When a (001)-oriented surface of B19 MoRh (19.1 Å thick) is calculated with HSE06 (remark: doubtful: it includes the strain energy of another functional's geometry), the surface energy is 2.4 J/m². We ran HSE06 on a (110)-oriented surface of tetragonal Mo3 Ta2 [P4/mmm] (9.0 Å thick) (remark: doubtful: it includes the strain energy of another functional's geometry) and found that its surface energy is 3.1 J/m².